Calculated properties

1. zinc blende gallium(III) arsenide (space group #216), zinc-nitrogen pair (Zn$_{\mathrm{Ga}}$–N$_{\mathrm{As}}$), charge -1, atom: Zn with 1 N at 2.12 Å and 3 As at 2.51 Å, part of the defect: r2SCAN ΔSCF (remark: such values missed their lab check, which had only other elements; one k-point can split like atoms by about 0.3 eV) Zn 2p BE shift referenced to the zinc-on-gallium defect with charge -1 0.20 eV, initial-state contribution to the Zn 2p core-level shift relative to substitutional Zn on the Ga site in charge state -1 -0.08 eV, Zn 2p XPS shift due to final-state effects (referenced to zinc substituting for gallium in the -1 charge state) 0.28 eV
2. a single Ti adatom at an A step (with a square microfacet) of Os(0001): transition-state theory on r2SCAN+rVV10 (remark: this method missed its lab check on barriers) single-path hop rate of a step-attached adatom along the step foot at 25 °C 0.047 s⁻¹, single-path hop rate of a step-attached adatom along the step foot at 100 °C 31 s⁻¹, single-path hop rate of a step-attached adatom along the step foot at 250 °C 51000 s⁻¹, single-path hop rate of a step-attached adatom along the step foot at 400 °C 3.1e+06 s⁻¹
3. amorphous InGaZnO$_{4}$ cooled from the melt at 3 K/ps, Ga atom (bonded to 4 O; 2.44 Å from the defect) at an O vacancy (charge 0; the missing O was bonded to 2 In and 1 Ga; nearest metals In at 1.4 Å, In at 2.3 Å, Ga at 2.4 Å, In at 3.1 Å and Zn at 3.2 Å): r²SCAN (remark: not checked against measurements; a learned potential made the glass; with the core hole its sign may differ) initial-state ΔBE(Ga 1s) vs. the Ga mean in the defect-free film 0.23 eV, Ga 1s BE shift (initial state only, same atom, defective minus pristine) 0.49 eV
4. clean GaN(10-10), surface Ga atom (bonded to 3 N, and to 2 F of the adsorbate; level with the adsorbate-free surface's top heavy atom) beside intact adsorbed MoF6, 1.01 nm⁻² coverage: r2SCAN on r2SCAN+rVV10 geometries ground-state q$_{Bader}$(Ga) 1.78 e, Q$_{Bader}$ of Ga (final state, incl. core-hole charge) 2.09 e
5. hydroxylated m-HfO$_{2}$(-111) with terminal and bridging OH coverages of 2.3 and 2.3 nm⁻², C atom (in C8H18HfO2; bonded to 3 H and C; one of 6 alike) of the adsorbed product of the step O-H* + O-Hf(OtBu)3* → (O)2Hf(OtBu)2* + tBuOH (earlier: Hf(OtBu)4 binds at O-H and loses OtBu as tBuOH), 0.76 nm⁻² coverage: r2SCAN+rVV10 (remark: the product may have lower forms) bond distance R(C–H) 1.09 Å, C–C bond length 1.53 Å, vertical offset Δz from the highest non-H atom of the pre-adsorption surface 2.8 Å
6. cubic Y2O3 (space group Ia-3), vacancy of O next to a vacancy of Y, charge -2, spin 1/2, on the Y site with 6 O at a mean 2.28 Å, about C1 symmetry, nucleus: Y with 5 O at 2.22 to 2.30 Å, 4.2 Å from the atom with the most spin: PBEsol on HSE06 geometries (remark: hardly checked against measurements for such a metal; the orbital term is left out, and may be large; the isotropic part lacks core polarization) ⁸⁹Y Fermi contact coupling a$_{iso}$ -85.9 MHz, Y-89 axial HFCC b (A∥ = a$_{iso}$ + 2b) -6.39 MHz
7. MFM capacitor at 0 V (ferroelectric: Pca21 ZrO$_{2}$ (111), both electrodes: V (111)), 6-cation-layer film, bcc-V strained to the film lattice, abrupt monodomain model, polarization referenced to the cubic fluorite phase: spin-polarized r2SCAN+rVV10 on geometries relaxed without spin (remark: the same calculation in r2SCAN+rVV10 missed its lab check; an electrode reconstructed; includes any change in the interface's bonding) ΔΦ$_{B}$ for electrons (P away from electrode − P toward electrode) -0.19 eV
8. reaction Ti(NH3)CpCl* → Ti(NH2)CpCl* + H* on N/Ti-terminated TiN(100): r2SCAN+rVV10//rev-vdW-DF2 (remark: the same calculation in rev-vdW-DF2 missed its lab check) forward barrier E$_{a}$,fwd, referenced to the adsorbed reactant 0.45 eV
9. gaseous Ni(OH)(dmap), name: (1-dimethylamino-2-propoxo)(hydroxo)nickel: binary-encounter-Bethe (BEB) theory on Hartree-Fock orbitals with an ωB97M-V threshold (remark: not checked against measurements; its ionization threshold is unsure) σ$_{ion}$ (total, electron impact, 70 eV) 19.3 Å², σ$_{ion}$ (total, electron impact, 100 eV) 19.7 Å², σ$_{ion}$ (total, electron impact, 200 eV) 16.8 Å², σ$_{ion}$ (total, electron impact, 500 eV) 10.6 Å², σ$_{ion}$ (total, electron impact, 1000 eV) 6.60 Å²
10. Co interstitial in a-Ta$_{2}$O$_{5}$, cell average, taking the minimum-energy configuration from each cell: r²SCAN (remark: not checked against measurements; a learned potential made the glass) triple donor level (+3/+2) above E$_{v}$ 0.93 eV, double donor level (+2/+1) above E$_{v}$ 2.87 eV
11. (110) face of rutile TiO$_{2}$ without adsorbates, reaction Ti(SCH3)3* + CH3SH(g) → Ti(SCH3)4* + H* (on O) at a top Ti atom (originally bonded to 5 O), cell area 1.15 nm²: HSE06-D3(BJ)//r2SCAN+rVV10 (remark: not checked against measurements; a state may be metastable; sensitive to the slab's thickness) ΔE of ligand uptake -0.58 eV
12. β-silicon nitride (space group #176), iridium substitutional on silicon (Ir$_{\mathrm{Si}}$), defect charge +1, conc. 1E20 cm-3, w/o free-carrier scattering, directional avg.: HSE06 (partly with r2SCAN force constants) + T-matrix and Boltzmann transport (remark: the same calculation in r2SCAN missed its lab check on dopants that give free carriers; the defect's scattering is probably a little low; this method makes the pure crystal's conductivity far too high) lattice thermal conductivity (T = 300 K, boundary mean free path Λ$_{b}$ = 20 nm) 16.5 W/mK, lattice thermal conductivity (T = 300 K, boundary mean free path Λ$_{b}$ = 100 nm) 27.6 W/mK, lattice thermal conductivity (T = 300 K, boundary mean free path Λ$_{b}$ = 1000 nm) 36.7 W/mK
13. adsorbate-free Si(001)-(2x1), band of the Ge-C stretch of CH3 bonded to Ge (mixed with the twist of GeH2 bonded to C and Si; 2 modes per cell) at the reacting site after the step GeH3CH3(g) → GeH2CH3* + H* (at the two atoms of one dimer (bare Si and bare Si)), simulation cell of 2.4 nm²: rev-vdW-DF2 (remark: the product may have lower forms) intensity-weighted mean harmonic frequency 567 cm^-1
14. 4H-silicon carbide, carbon-sulfur pair (C$_{\mathrm{i}}$–S$_{\mathrm{C}}$), C_h site, net magnetic moment 1 μB at q = +1 and 0 μB at q = 0, not the lowest-energy form but a metastable one at q = +1: r²SCAN (remark: it has rearranged away from the named sites; such barriers missed their lab check, and real ones can be far lower) classical electron trapping barrier from configuration-coordinate potential energy curves, defect charge +1 before capture 2.01 eV, Marcus-theory energy barrier to electron capture, initial charge +1 2.23 eV, classical barrier to hole trapping by the defect in charge state 0, from configuration-coordinate curves 0.00 eV, hole capture barrier from Marcus theory (initial charge state 0) 0.00 eV
15. Ni$_{2}$Al$_{3}$ (space group #164), unsupported nanowire of diameter 1.06 nm with its axis along [0001], made, 32-atom Al$_{19}$Ni$_{13}$ repeat unit: PBEsol on rescaled r2SCAN geometries (remark: not checked against measurements) energy ΔE above the bulk crystal at T = 0 K with Ni metal as the reservoir for atoms in excess of stoichiometry 0.636 eV per atom, excess energy normalised by nominal surface area (T = 0 K, extra atoms referred to nickel metal) 2.01 J/m2
16. aqueous Si(GeH$_{3}$)(OH)$_{2}$-GeH$_{3}$ + HF reaction (Si–Ge cleavage, SiGe cluster model), without additional explicit water molecules, etchant 1 mol L⁻¹, direct path (no adduct): ωB97M-V/SMD//B3LYP-D4 (remark: this method missed its lab check) ΔG(separated reactants → reactant complex) at 25 °C 5.5 kJ/mol, ΔG(separated reactants → TS, 25 °C) for concerted Si–F formation, Si–Ge cleavage and H transfer 156.5 kJ/mol, product-complex free energy at 25 °C, referenced to the free reactants -121.1 kJ/mol
17. one F atom replacing one O atom in amorphous In-Ga-Zn oxide (In:Ga:Zn atomic ratio 10:1:1), O site, d(In–O) = 2.01, 2.12, 2.14 Å in the defect-free cell: HSE (remark: a learned potential made the glass; not checked against measurements; one site in one model) Fermi level, counted upwards from the conduction band minimum, at which the ion takes two electrons and parts into a neutral O vacancy and a distant ion (charge +1) 0.59 eV
18. MgZnO$_{2}$(Pmc21):W_Zn 12.5%, 2.6×10²¹ cm⁻³, ordered alloy, periodic neutral dopants, undoped r2SCAN lattice, site symmetry m, no SOC: r²SCAN (remark: not checked against measurements; the host is distorted throughout the cell; another form is close in energy, and other methods may prefer it; the valence band edge is ill-defined) mean energy of the lowest minority-spin W d level in the conduction band above the valence band edge 4.92 eV, bottom of the lowest-lying minority-spin tungsten d band in the conduction band above the valence-band edge 4.24 eV, top of the lowest tungsten d level, minority spin, in the conduction band, above the valence band edge 5.72 eV, occupancy of the lowest-energy minority-spin W d-like state in the CB 0.0 %, W weight of the lowest minority-spin W d level in the conduction band 60 %
19. a regular Si-O bond near the interface of amorphous La2O3 on amorphous SiO2, 2.7 Å into the amorphous SiO2 from interface 1, total charge 0, reaction: among the atoms of Si-O + HF, a step that breaks La-F, La-O, La-O, La-O, La-F, O-Si and O-H and forms La-O, La-O, La-O, La-O, La-H, O-H and Si-F: r2SCAN+rVV10 (remark: one path at one site in one model; a more direct path may be much lower; may include a change elsewhere in the stack; the top is that of the reactants' approach, before the bond breaks; not checked against measurements) energy of the transition state with respect to the neutral site plus free HF -0.65 eV
20. amorphous In-Zn oxide (In:Zn = 1:1), O atom (bonded to 2 In and 2 Zn; 3.72 Å from the defect) at an O vacancy with one H 4.1 Å away (charge -1; as H on metal; the missing O was bonded to 2 In and 2 Zn; the metals nearest to the vacant site are Zn at 1.6 Å, In at 1.8 Å, In at 2.5 Å, In at 3.1 Å and Zn at 3.3 Å): LAK on r2SCAN geometries (remark: such values missed their lab check; a learned potential made the glass; metals trap two of the electrons, and in HSE06 such forms are almost never as stable as charge +1) NQCC C_Q for ¹⁷O 2.64 MHz
21. amorphous mixed oxide of indium, gallium and zinc in the atomic proportions 1:1:2, O atom (bonded to 3 In and 1 Zn; 3.14 Å from the defect) at interstitial H (charge -1; as H on metal; nearest metals Ga at 1.7 Å, Zn at 2.2 Å, In at 2.2 Å, Zn at 2.8 Å and In at 3.1 Å): r²SCAN (remark: not checked against measurements; a learned potential made the glass; usually not the lowest form at this charge; without the cell's charged background, about 0.2 eV higher per unit of positive charge; with the core hole its sign may differ) initial-state ΔBE(O 1s) vs. the O mean in the defect-free film 0.34 eV, O 1s BE shift (initial state only, same atom, defective minus pristine) 0.01 eV
22. CoCp(CO)2 adsorbed on fluorinated monoclinic ZrO2(-111), with 18.0 F per nm², coverage 0.75 × 10¹⁴ cm⁻², molecular state: HSE06-D3//r2SCAN+rVV10 (remark: not checked against measurements; the surface is metastable, as it has a lower form; a bond of the surface opens) adsorption energy (negative if bound) -0.94 eV
23. the aqueous cleavage of the Si-N bond of SiF2-NH in the ring SiF2NH(SiH2NH) (a cluster model of silicon nitride) by H3PO4, 3 further explicit waters, etchant at 1 mol/L, an alternative to the lowest path found, associative path: ωB97M-V/SMD//B3LYP-D4 (remark: this method missed its lab check; ωB97M-V's Si-N barriers are far below those from measured etch rates) largest free energy barrier at 25 °C measured from the reactants or any preceding minimum 34.7 kJ/mol
24. amorphous GaZnO_x (Ga/Zn = 1/5), O atom (bonded to 1 Ga and 2 Zn; 3.03 Å from the defect) at interstitial H (charge +1; as a hydroxyl; nearest metals Zn at 2.4 Å, Zn at 2.4 Å, Zn at 2.5 Å, Zn at 2.5 Å and Zn at 2.7 Å): LAK on r2SCAN geometries (remark: such values missed their lab check; a learned potential made the glass; the sign means little, as η is near 1) NQCC C_Q for ¹⁷O -4.14 MHz